{"compound": "Lu2Cu2SrPbSe6", "space_group": "Amm2", "method": "DFT-PBEsol", "mean atomic volume [Å³/atom]": 22.7}
{"compound": "Nb4SbSe8", "space_group": "F-43m", "system": "(001)-oriented surface, 10.6 Å film", "method": "DFT-HSE06", "density of states within about 0.2 eV of the Fermi energy [states/eV per atom]": 0.370}
{"compound": "RbKCaH4", "space_group": "I4mm", "system": "(100)-oriented surface, 11.0 Å film", "method": "TPSS", "valence band maximum below the vacuum level [eV]": 4.12}
{"compound": "Sn2HgBi2", "space_group": "P4/mbm", "method": "DFT-HSE06", "remark": "doubtful", "density of states within about 0.2 eV of the Fermi energy [states/eV per atom]": 0.408}
{"compound": "BaAu2SiSe4", "space_group": "I222", "system": "neutral Si-on-Au antisite, 32-atom cell", "method": "DSH", "theoretical HOMO-LUMO energy gap ΔE_HL [eV]": 1.044, "total spin moment per cell [Bohr magnetons]": 1, "highest spin moment of any atom [Bohr magnetons]": 0.158}
{"compound": "CuInTe2", "space_group": "R3m", "system": "In_Cu (q = 0) defect, 28-atom cell", "method": "DFT-r2SCAN", "average outward displacement of the defect's nearest neighbors [Å]": 0.220, "largest displacement of a host atom [Å]": 0.227}
{"compound": "Hf2Ir2CoNiAlGa", "space_group": "I212121", "method": "DFT-PBEsol", "mass density [g/cm^3]": 13.62, "avg. NN distance r_NN [Å]": 2.651, "cell parameter a [Å]": 6.158, "unit-cell edge length b [Å]": 6.160, "lattice constant c [Å]": 12.29, "average distance between Al and its 8 nearest neighbours [Å]": 2.643}
{"compound": "Ti4FePd3", "space_group": "P4/mmm", "system": "(110)-oriented surface, 6.0 Å film", "method": "HSE12s", "work function [eV]": 4.07}
{"compound": "PbTi3O7", "space_group": "P21/m", "system": "substitutional vanadium impurity at the titanium site (site 3 of 3), 1 in 12", "method": "DFT-PBEsol", "substitution energy E_sub [eV]": 2.32}
{"compound": "hexagonal YGaO3", "space_group": "P63cm", "system": "Hg_Ga defect, 1 in 6", "method": "DFT-PBEsol", "total spin moment per cell [Bohr magnetons]": 1, "highest spin moment of any atom [Bohr magnetons]": 0.184}
{"compound": "Al", "system": "Ta_Al defect, 3.7% Ta", "method": "DFT-HSE06", "density of states within about 0.4 eV of the Fermi energy [states/eV per atom]": 0.376}
{"compound": "InBP2", "space_group": "R3m", "system": "S_P defect (next to 3 B), 25% S", "method": "DFT-r2SCAN", "remark": "doubtful: the result may have an error that comes from the set-up or the analysis", "average distance from the impurity site to the 3 nearest atoms [Å]": 2.313}
{"compound": "MgMn2F6", "space_group": "R-3", "system": "(0001)-oriented surface, 10.1 Å film", "method": "LDA+U", "net magnetization [μB/atom]": 1.11}
{"compound": "TiAuIn2", "space_group": "P4/mmm", "system": "Al_In defect, 1 in 16", "method": "DFT-r2SCAN", "cell parameter a [Å]": 4.308, "lattice constant c [Å]": 4.082, "average distance from the impurity site to the 12 nearest atoms [Å]": 2.931, "change in average atomic volume [%]": -1.002}
{"compound": "CsRb2Ag3As2", "space_group": "R-3m", "method": "DFT-r2SCAN", "polycrystalline shear modulus in the Voigt-Reuss-Hill approximation [GPa]": 11.14, "VRH-averaged elastic modulus E [GPa]": 28.86, "second-order elastic constant C11 [GPa]": 37.41, "second-order elastic constant C12 [GPa]": 12.69, "second-order elastic constant C13 [GPa]": 17.67, "second-order elastic constant C33 [GPa]": 42.27}
{"compound": "NiTeO2", "space_group": "P1", "method": "CAM-B3LYP", "theoretical max. energy gap near E_F [eV]": 4.135, "theoretical HOMO-LUMO energy gap ΔE_HL [eV]": 4.135, "highest spin moment of any atom [Bohr magnetons]": 1.586}
{"compound": "rhombohedral BiFeO3", "space_group": "R3c", "system": "Ta_Fe defect, 1 in 6", "method": "BEEF-vdW", "remark": "doubtful: it includes the strain energy of another functional's geometry", "substitution energy E_sub [eV]": -4.11}
{"compound": "Ti2WSi2", "space_group": "P4/mbm", "system": "(100)-oriented surface, 9.7 Å film", "method": "HISS+SOC", "remark": "doubtful: it includes the strain energy of another functional's geometry", "surface energy [J m-2]": 3.06}
{"compound": "MgPb7Se8", "space_group": "P-1", "system": "neutral Se vacancy (site 2 of 4), 32-atom cell, from the pure elements", "method": "DFT-HSE06", "remark": "doubtful: it includes the strain energy of another functional's geometry", "E_form [eV]": 2.40}
{"compound": "Sc5CSe4", "space_group": "I4/m", "system": "neutral Sc interstitial, 30-atom cell, from the pure elements", "method": "r2SCAN+rVV10", "E_form [eV]": 3.80}
{"compound": "Sr2Au4ZnSi3", "space_group": "P-4m2", "system": "Si_Au (q = 0) defect (site 1 of 3), 30-atom cell", "method": "r2SCAN+D3(BJ)", "density of states within about 0.4 eV of the Fermi energy [states/eV per atom]": 0.357}
{"compound": "Ag", "method": "DFT-r2SCAN", "cell parameter a [Å]": 4.103, "experimental value": "a = 4.08 Å"}
{"compound": "Pb7S4Se3", "space_group": "Cm", "system": "V_Se (q = 0) defect (site 2 of 3), 42-atom cell, from the pure elements", "method": "r2SCAN+rVV10", "remark": "doubtful: it includes the strain energy of another functional's geometry", "E_form [eV]": 2.67}
{"compound": "ZrNiCuAl", "space_group": "P-6m2", "system": "(11-20)-oriented surface, 10.3 Å film", "method": "DFT-PBEsol", "work function [eV]": 4.41}
{"compound": "Ag2TeI4", "space_group": "I4/m", "method": "DFT-PBEsol", "hole effective mass (harmonic mean over directions) [m_e]": 1.083, "polycrystalline shear modulus in the Voigt-Reuss-Hill approximation [GPa]": 7.18, "VRH-averaged elastic modulus E [GPa]": 17.85, "second-order elastic constant C11 [GPa]": 22.52, "second-order elastic constant C12 [GPa]": 3.01}
{"compound": "RuIn2", "space_group": "P4/mmm", "system": "Mg_In defect, 1 in 16", "method": "DFT-r2SCAN", "cell parameter a [Å]": 4.552, "lattice constant c [Å]": 3.038, "average distance from the impurity site to the 10 nearest atoms [Å]": 2.976, "change in average atomic volume [%]": -0.329}
{"compound": "Mo2S3Te", "space_group": "P-3m1", "system": "Se_Te defect, 1 in 6", "method": "rev-vdW-DF2", "substitution energy E_sub [eV]": -0.98}
{"compound": "Sn3GeO8", "space_group": "C222", "system": "V_O (q = 0) defect (site 2 of 3), 36-atom cell", "method": "DFT-HSE06", "theoretical max. energy gap near E_F [eV]": 1.991, "theoretical HOMO-LUMO energy gap ΔE_HL [eV]": 1.991}
{"compound": "IrCuAl2", "space_group": "Cmme", "method": "DFT-PBEsol", "density of states within about 0.4 eV of the Fermi energy [states/eV per atom]": 0.088}
{"compound": "SrCa3Zn2", "space_group": "P4/mmm", "system": "(101) surface, 14.3 Å film", "method": "r2SCAN-L", "remark": "doubtful: it includes the strain energy of another functional's geometry", "surface energy [J m-2]": 0.68}
{"compound": "Mg2SiO4", "space_group": "Fddd", "system": "(001) surface, 13.5 Å film", "method": "DFT (LDA)", "remark": "doubtful: it includes the strain energy of another functional's geometry", "surface energy [J m-2]": 1.34}
{"compound": "Ca3Ag6Sn5Si", "space_group": "Fmm2", "method": "HISS", "density of states within about 0.4 eV of the Fermi energy [states/eV per atom]": 0.286}